Relaxed structures from a DFT study of interstitial N at the Si core of the basal 30° Shockley partial in SiC (P63mc)

They can include metastable forms and reference structures, such as a clean host or a free molecule. Learned potentials proposed many of the starting structures, and made any amorphous part.

The defect in the perfect supercell (C448NSi448, charge +2, net moment 1 μB), relaxed in r2SCAN:
897
Lattice="18.6574 -20.1532 -1.5388 18.6574 20.1532 1.5388 0 0 12.3107" pbc="T T T"
Si 17.753 -17.627 0.013
C 17.772 -15.743 0.005
Si 15.988 -15.11 0.003
Si 21.33 -15.099 0.007
C 15.993 -13.227 0.003
C 21.324 -13.221 0.004
Si 14.212 -12.593 0.001
Si 19.546 -12.588 0.004
Si 24.882 -12.588 0.003
C 14.215 -10.702 0.001
C 19.546 -10.699 0.003
C 24.877 -10.698 0.002
Si 10.661 -10.078 0
Si 15.991 -10.074 0.001
Si 21.323 -10.072 0.002
Si 26.654 -10.075 0
C 10.661 -8.189 0
C 15.992 -8.189 0.001
C 21.322 -8.187 0.001
C 26.652 -8.188 -0.001
Si 7.108 -7.561 -0.001
Si 12.438 -7.558 0.001
Si 17.768 -7.556 0.001
Si 23.099 -7.555 0
Si 28.428 -7.559 -0.003
C 7.105 -5.662 0
C 12.438 -5.664 0.001
C 17.768 -5.663 0
C 23.099 -5.662 -0.001
C 28.429 -5.664 -0.004
Si 5.333 -5.044 -0.003
Si 10.663 -5.041 0.001
Si 15.992 -5.039 0.001
Si 21.322 -5.038 0
Si 26.65 -5.04 -0.003
Si 31.977 -5.046 -0.007
C 10.662 -3.151 0.002
C 15.992 -3.152 0.001
C 21.322 -3.151 -0.001
C 26.652 -3.151 -0.003
C 31.98 -3.154 -0.007
C 5.324 -3.146 0.003
Si 3.553 -2.522 0
Si 8.89 -2.521 0.002
Si 14.217 -2.521 0.001
Si 19.545 -2.52 0
Si 24.873 -2.52 -0.002
Si 30.199 -2.522 -0.005
C 35.477 -0.652 -0.04
C 3.549 -0.61 0.029
C 8.889 -0.625 0.004
C 14.217 -0.626 0.002
C 19.546 -0.626 0
C 24.875 -0.626 -0.002
C 30.204 -0.627 -0.002
Si 5.362 0.009 0.002
Si 10.67 -0.001 0.003
Si 15.995 -0.003 0.001
Si 21.322 -0.002 -0.001
C 15.104 -15.737 1.542
Si 18.656 -15.099 1.548
C 13.326 -13.226 1.54
C 18.656 -13.221 1.543
C 23.991 -13.218 1.545
Si 16.877 -12.588 1.542
Si 22.215 -12.586 1.544
C 11.549 -10.701 1.539
C 16.88 -10.699 1.541
C 22.211 -10.697 1.541
Si 13.325 -10.075 1.539
Si 18.657 -10.072 1.541
Si 23.989 -10.072 1.541
C 7.995 -8.189 1.538
C 13.326 -8.189 1.539
C 18.657 -8.188 1.54
C 23.987 -8.187 1.539
C 29.317 -8.19 1.536
Si 9.774 -7.559 1.539
Si 15.103 -7.556 1.54
Si 20.434 -7.555 1.54
Si 25.764 -7.556 1.538
C 9.772 -5.663 1.539
C 15.103 -5.663 1.54
C 20.434 -5.663 1.539
C 25.764 -5.663 1.536
C 31.093 -5.666 1.532
Si 7.999 -5.042 1.539
Si 13.328 -5.04 1.54
Si 18.657 -5.038 1.539
Si 23.986 -5.038 1.537
Si 29.314 -5.042 1.534
C 7.996 -3.151 1.541
C 13.327 -3.152 1.54
C 18.657 -3.151 1.539
C 23.987 -3.151 1.537
C 29.316 -3.152 1.534
Si 6.226 -2.523 1.541
Si 11.553 -2.521 1.541
Si 16.881 -2.52 1.539
Si 22.21 -2.52 1.538
Si 27.537 -2.521 1.536
Si 32.861 -2.524 1.532
C 6.229 -0.622 1.547
C 11.553 -0.626 1.541
C 16.881 -0.626 1.539
C 22.211 -0.626 1.538
C 27.54 -0.626 1.536
C 32.876 -0.627 1.537
Si 8.016 0.003 1.543
Si 13.332 -0.002 1.54
Si 18.658 -0.003 1.539
Si 23.986 -0.002 1.537
Si 29.312 -0.001 1.536
Si 34.64 0.007 1.533
C 8.004 1.891 1.544
C 13.329 1.886 1.54
C 18.658 1.886 1.538
C 23.988 1.887 1.537
C 29.317 1.887 1.537
C 34.649 1.886 1.541
Si 9.785 2.522 1.542
Si 15.107 2.516 1.539
Si 20.435 2.516 1.538
Si 25.762 2.518 1.537
Si 31.088 2.521 1.538
Si 4.502 2.572 1.549
C 4.457 4.442 1.546
C 9.777 4.415 1.541
C 15.105 4.411 1.538
C 20.435 4.411 1.537
C 25.765 4.412 1.538
C 31.095 4.413 1.54
Si 8.005 5.044 1.542
Si 13.33 5.035 1.539
Si 18.658 5.032 1.537
Si 23.987 5.035 1.537
Si 29.314 5.038 1.539
C 7.998 6.929 1.541
C 13.327 6.923 1.538
C 18.657 6.922 1.536
C 23.988 6.924 1.537
C 29.318 6.926 1.539
Si 16.88 7.549 1.536
Si 11.551 7.556 1.539
Si 22.211 7.551 1.536
Si 27.54 7.556 1.538
C 16.878 9.445 1.534
C 22.211 9.448 1.535
C 11.548 9.45 1.538
C 27.541 9.451 1.538
Si 13.325 10.07 1.536
Si 18.656 10.061 1.533
Si 23.988 10.069 1.536
C 13.324 11.961 1.534
C 18.654 11.954 1.529
C 23.988 11.962 1.536
Si 15.098 12.583 1.532
Si 20.435 12.572 1.531
C 15.1 14.484 1.529
C 20.43 14.472 1.53
Si 18.633 15.026 1.495
C 18.611 16.902 1.458
Si 16.843 17.59 1.507
C 18.652 -18.183 1.585
Si 20.453 -17.585 1.576
C 20.439 -15.715 1.552
Si 2.939 0.139 1.611
C 2.706 1.966 1.562
Si 18.577 -20.009 1.798
C 1.14 -0.263 1.97
N 19.288 19.129 2.629
Si 19.498 17.355 2.988
Si 17.741 -17.579 3.128
C 17.763 -15.71 3.095
Si 15.979 -15.098 3.084
Si 21.331 -15.096 3.092
C 15.989 -13.219 3.081
C 21.325 -13.218 3.085
Si 14.209 -12.589 3.079
Si 19.547 -12.586 3.083
Si 24.881 -12.588 3.084
C 14.214 -10.699 3.079
C 19.546 -10.698 3.081
C 24.877 -10.697 3.08
Si 10.66 -10.078 3.078
Si 15.99 -10.073 3.08
Si 21.323 -10.072 3.081
Si 26.654 -10.075 3.078
C 10.661 -8.189 3.078
C 15.991 -8.188 3.079
C 21.322 -8.187 3.079
C 26.652 -8.188 3.076
Si 7.109 -7.562 3.077
Si 12.438 -7.558 3.078
Si 17.768 -7.555 3.079
Si 23.099 -7.555 3.078
Si 28.428 -7.559 3.075
C 7.107 -5.664 3.078
C 12.438 -5.664 3.079
C 17.769 -5.663 3.078
C 23.099 -5.662 3.076
C 28.428 -5.664 3.073
Si 5.335 -5.048 3.079
Si 10.663 -5.041 3.079
Si 15.992 -5.039 3.079
Si 21.322 -5.038 3.077
Si 26.65 -5.039 3.075
Si 31.977 -5.045 3.07
C 5.329 -3.153 3.076
C 10.662 -3.152 3.079
C 15.992 -3.152 3.078
C 21.322 -3.151 3.077
C 26.651 -3.151 3.074
C 31.982 -3.153 3.07
Si 3.561 -2.534 3.085
Si 8.891 -2.521 3.08
Si 14.217 -2.521 3.079
Si 19.545 -2.52 3.078
Si 24.873 -2.52 3.076
Si 30.2 -2.522 3.072
C 3.613 -0.627 3.141
C 8.89 -0.625 3.083
C 14.217 -0.626 3.079
C 19.546 -0.626 3.077
C 24.875 -0.626 3.076
C 30.206 -0.626 3.074
C 35.56 -0.609 3.077
Si 5.402 0.011 3.107
Si 10.672 -0.001 3.081
Si 15.995 -0.003 3.078
Si 21.322 -0.002 3.077
Si 26.649 -0.001 3.075
Si 31.975 0.001 3.073
C 5.348 1.897 3.09
C 10.666 1.888 3.081
C 15.993 1.886 3.078
C 21.323 1.886 3.076
C 26.652 1.887 3.076
C 31.983 1.888 3.077
Si 7.133 2.53 3.088
Si 12.445 2.518 3.079
Si 17.771 2.516 3.077
Si 23.098 2.517 3.076
Si 28.425 2.519 3.076
Si 33.75 2.527 3.082
C 7.115 4.42 3.083
C 12.44 4.412 3.078
C 17.77 4.411 3.076
C 23.1 4.412 3.076
C 28.429 4.413 3.077
Si 10.667 5.039 3.08
Si 15.993 5.033 3.077
Si 21.323 5.033 3.076
Si 26.651 5.037 3.076
Si 31.978 5.042 3.079
Si 5.345 5.057 3.09
C 10.662 6.926 3.079
C 15.992 6.922 3.076
C 21.323 6.923 3.075
C 26.653 6.925 3.077
Si 19.546 7.549 3.075
Si 8.888 7.56 3.08
Si 14.215 7.552 3.076
Si 24.876 7.554 3.076
Si 30.204 7.559 3.078
C 14.213 9.447 3.075
C 19.545 9.446 3.073
C 8.884 9.453 3.078
C 24.876 9.45 3.076
Si 10.661 10.075 3.076
Si 15.989 10.064 3.073
Si 21.323 10.064 3.074
Si 26.653 10.073 3.076
C 15.987 11.956 3.071
C 21.323 11.957 3.074
Si 12.435 12.591 3.073
Si 17.762 12.571 3.071
Si 23.102 12.583 3.075
C 17.763 14.471 3.066
C 23.101 14.486 3.075
Si 15.984 15.099 3.069
Si 21.328 15.074 3.072
C 15.99 17.002 3.069
C 21.309 16.997 3.071
C 18.655 -18.257 4.633
Si 20.437 -17.62 4.636
C 15.1 -15.735 4.622
C 20.435 -15.733 4.625
Si 18.659 -15.095 4.633
C 13.325 -13.225 4.618
C 18.658 -13.218 4.624
C 23.99 -13.223 4.621
Si 16.878 -12.587 4.621
Si 22.215 -12.587 4.624
C 11.549 -10.701 4.617
C 16.88 -10.698 4.619
C 22.211 -10.697 4.62
Si 13.325 -10.075 4.618
Si 18.657 -10.072 4.62
Si 23.989 -10.072 4.619
C 7.996 -8.19 4.616
C 13.326 -8.188 4.618
C 18.657 -8.188 4.618
C 23.987 -8.187 4.617
C 29.317 -8.19 4.613
Si 9.774 -7.56 4.617
Si 15.103 -7.556 4.618
Si 20.434 -7.555 4.618
Si 25.764 -7.556 4.615
C 9.773 -5.664 4.617
C 15.103 -5.663 4.617
C 20.434 -5.662 4.617
C 25.763 -5.663 4.614
C 31.092 -5.665 4.609
Si 8 -5.044 4.618
Si 13.328 -5.04 4.618
Si 18.657 -5.038 4.617
Si 23.986 -5.038 4.615
Si 29.313 -5.042 4.611
C 7.998 -3.152 4.618
C 13.327 -3.152 4.618
C 18.657 -3.151 4.617
C 23.987 -3.151 4.614
C 29.316 -3.152 4.611
Si 6.228 -2.526 4.622
Si 11.553 -2.521 4.619
Si 16.881 -2.52 4.617
Si 22.209 -2.52 4.615
Si 27.536 -2.52 4.613
Si 32.865 -2.524 4.608
C 6.242 -0.627 4.64
C 11.553 -0.626 4.62
C 16.881 -0.626 4.617
C 22.21 -0.626 4.615
C 27.54 -0.626 4.613
C 32.869 -0.626 4.611
Si 8.022 0.002 4.628
Si 13.332 -0.002 4.619
Si 18.658 -0.003 4.616
Si 23.985 -0.002 4.615
Si 29.312 -0.001 4.612
Si 34.626 0.009 4.629
C 2.674 1.897 4.633
C 8.006 1.889 4.625
C 13.329 1.886 4.618
C 18.658 1.886 4.616
C 23.987 1.887 4.615
C 29.317 1.887 4.614
C 34.645 1.896 4.624
Si 4.46 2.533 4.632
Si 9.786 2.522 4.622
Si 15.107 2.516 4.617
Si 20.435 2.516 4.615
Si 25.762 2.518 4.615
Si 31.087 2.522 4.616
C 4.447 4.421 4.623
C 9.777 4.415 4.619
C 15.105 4.411 4.616
C 20.435 4.411 4.615
C 25.765 4.413 4.615
C 31.095 4.414 4.617
Si 8.005 5.044 4.623
Si 13.33 5.035 4.617
Si 18.658 5.032 4.615
Si 23.987 5.035 4.615
Si 29.314 5.039 4.616
C 7.998 6.929 4.62
C 13.327 6.924 4.616
C 18.657 6.922 4.614
C 23.988 6.924 4.615
C 29.318 6.926 4.617
Si 11.552 7.556 4.617
Si 16.88 7.55 4.614
Si 22.211 7.551 4.614
Si 27.54 7.557 4.616
C 16.879 9.447 4.612
C 22.211 9.448 4.614
C 11.549 9.451 4.615
C 27.541 9.452 4.615
Si 13.325 10.071 4.614
Si 18.657 10.063 4.612
Si 23.988 10.07 4.615
C 13.325 11.961 4.612
C 18.656 11.956 4.611
C 23.988 11.963 4.615
Si 15.099 12.586 4.61
Si 20.434 12.577 4.613
C 15.1 14.486 4.608
C 20.433 14.481 4.613
Si 18.65 15.073 4.612
C 18.658 16.995 4.594
Si 16.878 17.631 4.604
C 0.912 -0.627 4.683
Si 2.695 0.017 4.665
C 28.427 -5.664 6.15
Si 31.977 -5.045 6.146
C 31.981 -3.153 6.145
Si 30.199 -2.522 6.148
C 15.99 11.959 6.148
Si 17.765 12.58 6.149
C 17.764 14.483 6.147
Si 15.985 15.106 6.145
C 15.994 17.005 6.14
Si 17.758 -17.621 6.169
C 17.767 -15.734 6.165
Si 15.986 -15.107 6.16
Si 21.328 -15.107 6.164
C 15.991 -13.224 6.159
C 21.324 -13.224 6.162
Si 14.212 -12.592 6.157
Si 19.548 -12.588 6.163
Si 24.88 -12.591 6.159
C 14.214 -10.7 6.156
C 19.546 -10.699 6.16
C 24.877 -10.699 6.157
Si 10.661 -10.078 6.156
Si 15.991 -10.074 6.158
Si 21.323 -10.072 6.159
Si 26.654 -10.075 6.156
C 10.661 -8.189 6.156
C 15.991 -8.188 6.157
C 21.322 -8.187 6.157
C 26.652 -8.188 6.154
Si 7.109 -7.562 6.155
Si 12.438 -7.558 6.157
Si 17.768 -7.556 6.157
Si 23.099 -7.555 6.155
Si 28.427 -7.559 6.152
C 7.107 -5.664 6.155
C 12.438 -5.664 6.156
C 17.768 -5.663 6.156
C 23.099 -5.662 6.154
Si 5.334 -5.045 6.156
Si 10.664 -5.041 6.157
Si 15.992 -5.039 6.156
Si 21.322 -5.038 6.155
Si 26.649 -5.04 6.152
C 5.332 -3.152 6.157
C 10.662 -3.152 6.157
C 15.992 -3.152 6.156
C 21.322 -3.151 6.155
C 26.651 -3.151 6.151
Si 3.562 -2.524 6.162
Si 8.891 -2.522 6.159
Si 14.217 -2.521 6.157
Si 19.545 -2.52 6.155
Si 24.873 -2.52 6.153
C 3.568 -0.625 6.181
C 8.893 -0.626 6.165
C 14.217 -0.626 6.157
C 19.546 -0.626 6.155
C 24.875 -0.626 6.153
C 30.203 -0.626 6.15
C 35.535 -0.625 6.153
Si 5.349 0.003 6.173
Si 10.672 -0.001 6.161
Si 15.995 -0.003 6.156
Si 21.322 -0.002 6.154
Si 26.648 -0.001 6.152
Si 31.971 0 6.152
Si 37.299 0.01 6.204
C 5.338 1.89 6.165
C 10.666 1.887 6.16
C 15.994 1.886 6.155
C 21.323 1.886 6.154
C 26.652 1.887 6.153
C 31.979 1.888 6.155
Si 7.12 2.524 6.163
Si 12.445 2.518 6.158
Si 17.771 2.516 6.155
Si 23.099 2.517 6.154
Si 28.425 2.52 6.153
Si 33.745 2.528 6.163
C 7.111 4.416 6.16
C 12.441 4.412 6.156
C 17.77 4.411 6.154
C 23.1 4.412 6.154
C 28.429 4.413 6.155
Si 5.339 5.046 6.164
Si 10.667 5.038 6.158
Si 15.994 5.033 6.154
Si 21.323 5.033 6.154
Si 26.651 5.037 6.154
Si 31.976 5.043 6.157
C 10.663 6.926 6.156
C 15.992 6.923 6.153
C 21.323 6.923 6.153
C 26.653 6.925 6.154
Si 19.546 7.549 6.152
Si 8.888 7.56 6.158
Si 14.216 7.553 6.154
Si 24.876 7.554 6.154
Si 30.203 7.559 6.156
C 14.214 9.449 6.152
C 19.546 9.446 6.151
C 8.884 9.453 6.156
C 24.876 9.45 6.154
Si 10.661 10.075 6.154
Si 15.99 10.067 6.151
Si 21.323 10.066 6.152
Si 26.653 10.073 6.154
C 21.323 11.96 6.152
Si 12.435 12.591 6.15
Si 23.101 12.588 6.154
C 23.099 14.489 6.154
Si 21.325 15.102 6.155
C 21.323 17.006 6.154
Si 19.55 17.618 6.152
C 18.656 -18.27 7.701
Si 20.436 -17.628 7.7
C 15.102 -15.739 7.698
C 20.435 -15.74 7.702
Si 18.659 -15.11 7.703
C 13.326 -13.227 7.696
C 18.657 -13.227 7.701
C 23.99 -13.225 7.698
Si 16.879 -12.592 7.698
Si 22.214 -12.59 7.699
C 11.549 -10.702 7.694
C 16.88 -10.701 7.697
C 22.211 -10.7 7.698
Si 13.325 -10.076 7.695
Si 18.657 -10.073 7.697
Si 23.989 -10.073 7.696
C 7.995 -8.19 7.694
C 13.326 -8.189 7.695
C 18.657 -8.188 7.696
C 23.987 -8.188 7.694
C 29.316 -8.19 7.691
Si 9.774 -7.559 7.695
Si 15.103 -7.557 7.696
Si 20.433 -7.555 7.695
Si 25.764 -7.557 7.693
C 9.772 -5.664 7.695
C 15.103 -5.664 7.695
C 20.434 -5.663 7.694
C 25.764 -5.663 7.691
C 31.091 -5.667 7.685
Si 7.999 -5.043 7.695
Si 13.328 -5.04 7.696
Si 18.657 -5.038 7.695
Si 23.986 -5.038 7.693
Si 29.312 -5.042 7.688
C 7.997 -3.152 7.697
C 13.327 -3.152 7.696
C 18.657 -3.151 7.694
C 23.987 -3.151 7.692
C 29.314 -3.153 7.687
Si 6.226 -2.522 7.698
Si 11.553 -2.521 7.697
Si 16.881 -2.52 7.695
Si 22.21 -2.52 7.693
Si 27.535 -2.521 7.69
Si 32.861 -2.525 7.683
C 0.895 -0.634 7.695
C 6.225 -0.625 7.707
C 11.554 -0.626 7.699
C 16.881 -0.626 7.695
C 22.211 -0.626 7.693
C 27.537 -0.626 7.69
C 32.863 -0.628 7.687
Si 2.674 0.002 7.712
Si 8.007 0 7.702
Si 13.332 -0.002 7.697
Si 18.658 -0.003 7.694
Si 23.986 -0.002 7.692
Si 29.308 -0.001 7.689
Si 34.629 0.001 7.687
C 2.667 1.888 7.706
C 8.001 1.888 7.7
C 13.33 1.886 7.696
C 18.658 1.886 7.693
C 23.988 1.886 7.692
C 29.315 1.887 7.692
C 34.645 1.889 7.696
Si 4.45 2.526 7.704
Si 9.781 2.52 7.698
Si 15.107 2.516 7.694
Si 20.435 2.516 7.693
Si 25.762 2.518 7.692
Si 31.085 2.522 7.693
C 4.444 4.416 7.7
C 9.776 4.413 7.696
C 15.105 4.411 7.693
C 20.435 4.411 7.692
C 25.765 4.412 7.693
C 31.093 4.414 7.695
Si 8.002 5.041 7.698
Si 13.33 5.035 7.694
Si 18.658 5.032 7.692
Si 23.987 5.035 7.693
Si 29.314 5.039 7.694
C 7.998 6.927 7.697
C 13.327 6.924 7.693
C 18.657 6.922 7.691
C 23.988 6.924 7.692
C 29.318 6.926 7.694
Si 11.552 7.556 7.694
Si 16.881 7.55 7.691
Si 22.211 7.551 7.692
Si 27.54 7.557 7.694
C 16.88 9.447 7.689
C 22.212 9.448 7.691
C 11.549 9.451 7.693
C 27.541 9.451 7.693
Si 13.325 10.071 7.691
Si 18.657 10.065 7.689
Si 23.988 10.071 7.692
C 13.324 11.961 7.689
C 18.657 11.958 7.686
C 23.988 11.963 7.692
Si 15.099 12.587 7.686
Si 20.433 12.585 7.69
C 15.1 14.487 7.682
C 20.432 14.487 7.689
Si 18.654 15.1 7.685
C 18.653 16.996 7.676
Si 16.873 17.626 7.684
Si 17.758 -17.633 9.231
C 17.772 -15.748 9.245
Si 15.987 -15.113 9.238
Si 21.326 -15.109 9.239
C 15.993 -13.23 9.236
C 21.323 -13.227 9.239
Si 14.213 -12.594 9.235
Si 19.547 -12.59 9.238
Si 24.881 -12.589 9.234
C 14.215 -10.702 9.234
C 19.546 -10.701 9.236
C 24.877 -10.698 9.234
Si 10.661 -10.078 9.233
Si 15.991 -10.075 9.235
Si 21.323 -10.073 9.235
Si 26.654 -10.075 9.233
C 10.661 -8.189 9.233
C 15.992 -8.189 9.235
C 21.322 -8.188 9.234
C 26.652 -8.188 9.232
Si 7.109 -7.561 9.232
Si 12.438 -7.558 9.234
Si 17.768 -7.556 9.235
Si 23.099 -7.555 9.233
Si 28.428 -7.559 9.23
C 7.107 -5.664 9.233
C 12.438 -5.664 9.234
C 17.768 -5.663 9.234
C 23.099 -5.662 9.232
C 28.428 -5.664 9.228
Si 5.333 -5.045 9.231
Si 10.663 -5.041 9.234
Si 15.992 -5.039 9.234
Si 21.322 -5.038 9.233
Si 26.65 -5.04 9.23
Si 31.973 -5.048 9.222
C 5.33 -3.151 9.235
C 10.662 -3.152 9.235
C 15.992 -3.152 9.234
C 21.322 -3.151 9.232
C 26.652 -3.151 9.23
C 31.974 -3.156 9.22
Si 3.558 -2.524 9.232
Si 8.889 -2.521 9.236
Si 14.217 -2.521 9.234
Si 19.546 -2.52 9.233
Si 24.873 -2.52 9.231
Si 30.195 -2.523 9.225
C 8.888 -0.626 9.239
C 14.217 -0.626 9.235
C 19.546 -0.626 9.233
C 24.875 -0.626 9.231
C 30.196 -0.627 9.226
C 35.526 -0.632 9.218
Si 5.339 0.002 9.241
Si 10.669 -0.001 9.237
Si 15.995 -0.003 9.234
Si 21.322 -0.002 9.232
Si 26.649 -0.002 9.231
Si 31.962 -0.001 9.22
Si 37.296 -0.001 9.192
C 5.334 1.889 9.241
C 10.665 1.887 9.236
C 15.994 1.886 9.233
C 21.323 1.886 9.232
C 26.652 1.887 9.231
C 31.979 1.887 9.231
Si 7.117 2.523 9.238
Si 12.444 2.518 9.234
Si 17.771 2.516 9.232
Si 23.099 2.517 9.232
Si 28.425 2.519 9.232
Si 33.748 2.525 9.231
C 7.11 4.415 9.237
C 12.44 4.412 9.233
C 17.77 4.41 9.231
C 23.1 4.412 9.231
C 28.429 4.413 9.233
Si 5.337 5.044 9.238
Si 10.666 5.038 9.234
Si 15.994 5.033 9.232
Si 21.323 5.033 9.231
Si 26.651 5.036 9.232
Si 31.978 5.041 9.235
C 10.662 6.925 9.233
C 15.992 6.922 9.23
C 21.323 6.922 9.23
C 26.653 6.925 9.232
Si 19.546 7.549 9.229
Si 8.888 7.559 9.234
Si 14.216 7.552 9.231
Si 24.876 7.554 9.231
Si 30.204 7.558 9.233
C 14.214 9.448 9.23
C 19.547 9.445 9.227
C 8.884 9.452 9.233
C 24.876 9.45 9.231
Si 10.661 10.074 9.231
Si 15.99 10.066 9.228
Si 21.323 10.067 9.229
Si 26.653 10.073 9.232
C 15.989 11.958 9.225
C 21.322 11.961 9.228
Si 12.434 12.59 9.227
Si 17.764 12.58 9.223
Si 23.1 12.589 9.23
C 17.763 14.479 9.216
C 23.098 14.488 9.232
Si 15.984 15.101 9.22
Si 21.324 15.104 9.229
C 15.984 16.996 9.217
C 21.321 17 9.232
Si 19.544 17.618 9.218
C 3.555 -0.626 9.252
C 0.884 -0.651 10.714
Si 34.596 -0.003 10.73
C 18.645 16.984 10.744
C 18.669 -18.316 10.799
Si 20.449 -17.628 10.773
C 15.103 -15.742 10.776
C 20.433 -15.744 10.782
Si 18.658 -15.107 10.78
C 13.327 -13.228 10.773
C 18.658 -13.227 10.777
C 23.991 -13.219 10.774
Si 16.879 -12.592 10.775
Si 22.215 -12.587 10.775
C 11.55 -10.702 10.772
C 16.881 -10.702 10.774
C 22.211 -10.698 10.774
Si 13.326 -10.077 10.773
Si 18.657 -10.073 10.774
Si 23.989 -10.073 10.773
C 7.995 -8.189 10.771
C 13.326 -8.19 10.773
C 18.657 -8.188 10.773
C 23.987 -8.187 10.772
C 29.317 -8.19 10.769
Si 9.773 -7.559 10.772
Si 15.103 -7.557 10.773
Si 20.433 -7.555 10.773
Si 25.764 -7.556 10.771
C 9.772 -5.663 10.773
C 15.103 -5.664 10.773
C 20.434 -5.663 10.772
C 25.764 -5.663 10.769
C 31.093 -5.666 10.765
Si 7.998 -5.042 10.772
Si 13.328 -5.04 10.773
Si 18.657 -5.038 10.772
Si 23.986 -5.038 10.77
Si 29.313 -5.042 10.767
C 7.995 -3.151 10.775
C 13.327 -3.152 10.773
C 18.657 -3.151 10.772
C 23.987 -3.151 10.77
C 29.316 -3.152 10.767
Si 6.223 -2.523 10.773
Si 11.553 -2.521 10.774
Si 16.881 -2.52 10.772
Si 22.21 -2.52 10.771
Si 27.536 -2.521 10.769
Si 32.852 -2.531 10.756
C 6.223 -0.625 10.778
C 11.553 -0.626 10.775
C 16.881 -0.626 10.773
C 22.211 -0.626 10.771
C 27.539 -0.626 10.77
C 32.846 -0.633 10.758
Si 2.666 0.007 10.778
Si 8.008 0.001 10.776
Si 13.332 -0.002 10.774
Si 18.658 -0.003 10.772
Si 23.986 -0.002 10.77
Si 29.311 -0.002 10.769
C 2.667 1.886 10.781
C 8.002 1.888 10.775
C 13.329 1.886 10.773
C 18.658 1.886 10.771
C 23.988 1.886 10.77
C 29.317 1.886 10.771
C 34.644 1.882 10.771
Si 4.453 2.527 10.777
Si 9.783 2.521 10.774
Si 15.107 2.516 10.772
Si 20.435 2.516 10.771
Si 25.762 2.518 10.77
Si 31.088 2.52 10.771
C 4.444 4.416 10.779
C 9.776 4.414 10.773
C 15.105 4.411 10.771
C 20.435 4.411 10.77
C 25.765 4.412 10.771
C 31.095 4.413 10.773
Si 8.004 5.043 10.773
Si 13.33 5.035 10.771
Si 18.658 5.032 10.77
Si 23.987 5.035 10.77
Si 29.314 5.038 10.772
C 7.998 6.928 10.773
C 13.327 6.923 10.77
C 18.657 6.922 10.769
C 23.988 6.924 10.77
C 29.318 6.926 10.772
Si 16.88 7.549 10.769
Si 11.551 7.556 10.771
Si 22.211 7.551 10.769
Si 27.54 7.556 10.771
C 11.548 9.45 10.77
C 16.879 9.445 10.767
C 22.212 9.448 10.768
C 27.541 9.451 10.771
Si 13.324 10.069 10.768
Si 18.657 10.061 10.764
Si 23.988 10.07 10.769
C 13.322 11.959 10.766
C 18.657 11.951 10.759
C 23.988 11.963 10.769
Si 15.096 12.582 10.762
Si 20.433 12.582 10.766
C 15.094 14.479 10.756
C 20.43 14.485 10.767
Si 18.649 15.088 10.751
Si 16.866 17.619 10.752
Si 37.172 -0.006 12.08
Si 26.649 -0.002 12.309
Si 31.973 -0.002 12.307
C 5.341 1.896 12.318
C 10.665 1.887 12.313
C 15.993 1.886 12.311
C 21.323 1.886 12.309
C 26.652 1.887 12.309
C 31.982 1.885 12.31
Si 7.127 2.528 12.313
Si 12.445 2.518 12.312
Si 17.771 2.516 12.31
Si 23.099 2.517 12.309
Si 28.425 2.519 12.309
Si 33.75 2.522 12.31
C 7.113 4.418 12.314
C 12.44 4.412 12.311
C 17.77 4.411 12.309
C 23.1 4.412 12.309
C 28.43 4.413 12.31
Si 10.667 5.038 12.312
Si 15.993 5.033 12.309
Si 21.323 5.033 12.309
Si 26.651 5.036 12.31
Si 31.978 5.04 12.312
Si 5.344 5.054 12.309
C 10.662 6.926 12.311
C 15.992 6.922 12.308
C 21.323 6.923 12.308
C 26.653 6.925 12.31
Si 19.546 7.549 12.307
Si 8.888 7.56 12.312
Si 14.215 7.551 12.309
Si 24.876 7.554 12.309
Si 30.205 7.558 12.311
C 14.212 9.446 12.307
C 19.546 9.445 12.305
C 8.884 9.453 12.311
C 24.876 9.45 12.308
Si 10.661 10.074 12.309
Si 15.987 10.062 12.306
Si 21.323 10.064 12.306
Si 26.653 10.073 12.31
C 15.983 11.951 12.302
C 21.323 11.957 12.304
Si 12.434 12.59 12.305
Si 17.759 12.562 12.292
Si 23.1 12.587 12.307
C 17.75 14.451 12.276
C 23.098 14.488 12.309
Si 15.976 15.09 12.291
Si 21.324 15.099 12.305
C 15.973 16.984 12.284
C 21.319 17.002 12.31
Si 19.538 17.589 12.268
